compound & space group & theory & largest paramagnetic-state d-shell local moment at long times [μ_B] & maximum instantaneous local moment of a d shell [μ_B] \\
\hline
CoAg2Cu & Pmm2 & PBEsol+DMFT & 1.713 & 1.883 \\